First-principles data

With DLPNO-CCSD(T)/CBS//B3LYP-D4 plus ωB97M-V/SMD solvation, we obtain for the aqueous Si(GeH₃)(OH)₂-GeH₃ + OH⁻ reaction (Si–Ge cleavage, SiGe cluster model) (3 additional explicit H₂O, etchant at 1 mol L⁻¹, associative reaction path) (remark: this method missed its lab check; ωB97M-V's barriers for Ge and SiGe are far above those from measured etch rates) a ΔG‡(25 °C, largest rise from reactants or any earlier minimum) of 55.8 kJ/mol and a per-bond log10 TST rate (rate in s⁻¹) for 1 M etchant at T = 25 °C of 3.0.